First-principles data

r2SCAN predicts that Pb substituting for Sn in Mn2AgSnSe4 (I-42m) (1 in 4) has a density of states within about 0.4 eV of the Fermi energy of 0.193 states/eV per atom, a net μ_spin per cell of 0.000 μ_B and a highest spin moment of any atom of 4.316 μ_B.
PBEsol gives a neutral Rh vacancy (site 1 of 3) in Rh5Sn (Cmmm) (36-atom cell) a density of states within about 0.4 eV of the Fermi energy of 1.234 states/eV per atom.
HSE06 gives MgCu2 (P63/mmc, #194) a density of states within about 0.4 eV of the Fermi energy of 0.291 states/eV per atom.
PBEsol gives neutral Mg_Ti in Mg2Ti3AlS8 (R-3m, #166) (28-atom cell) a density of states within about 0.4 eV of the Fermi energy of 0.471 states/eV per atom, a spin polarisation of the electronic states near the Fermi level of 19.19 %, a net μ_spin per cell of 1.674 μ_B and a highest spin moment of any atom of 0.311 μ_B.
SOGGA gives Nb3Zn (Pm-3n, #223) a density of states within about 0.4 eV of the Fermi energy of 1.284 states/eV per atom.
HSE06 gives Hg_Al in TiNbMoAl (P4mm, #99) (1 in 8) a density of states within about 0.4 eV of the Fermi energy of 0.411 states/eV per atom.
r²SCAN+D3(BJ)-ATM predicts that Sc_Ta (next to 4 Nb and 4 Ta) in ordered Ta0.6Nb0.4 (I4/mmm, #139) (1 in 15) has a density of states within about 0.4 eV of the Fermi energy of 1.309 states/eV per atom.
r2SCAN gives As_Ge (site 2 of 2) in Y2Ge (P31m, #157) (1 in 9) a density of states within about 0.4 eV of the Fermi energy of 1.092 states/eV per atom.
r2SCAN predicts that CaMgY2Au4 (R-3m, #166) has a density of states within about 0.4 eV of the Fermi energy of 0.517 states/eV per atom.
r2SCAN gives a neutral Cu vacancy (site 2 of 3) in RuCu3Al4 (P4/mmm) (32-atom cell) a density of states within about 0.4 eV of the Fermi energy of 0.330 states/eV per atom.
LDA gives C_N (site 3 of 4) in NbW3Al2N6 (R3, #146) (16.7% C) a density of states within about 0.4 eV of the Fermi energy of 0.386 states/eV per atom.
MS1 predicts that CaNiCN (P4/nmm, #129) has a density of states within about 0.4 eV of the Fermi energy of 0.276 states/eV per atom.
HSE12 gives neutral Mo_Nb in NbMo6 (R-3, #148) (35-atom cell) a density of states within about 0.4 eV of the Fermi energy of 0.397 states/eV per atom.
r2SCAN predicts that Li_V in Mg2VO4 (Fd-3m, #227) (12.5% Li) has a density of states within about 0.4 eV of the Fermi energy of 0.248 states/eV per atom, a spin polarisation of the electronic states near the Fermi level of 88.49 %, a net μ_spin per cell of 4 μ_B and a highest spin moment of any atom of 0.812 μ_B.
optB86b-vdW predicts that Sc2Mn2CoAl (C2/m, #12) has a density of states within about 0.4 eV of the Fermi energy of 0.996 states/eV per atom, a spin polarisation of the electronic states near the Fermi level of -0.49 % and a highest spin moment of any atom of 0.772 μ_B.
PBEsol gives a neutral Sr vacancy (next to 6 Cu, 1 Ga and 6 Sr) in Sr4Cu3Ga (Pmm2) (32-atom cell) a density of states within about 0.4 eV of the Fermi energy of 0.651 states/eV per atom.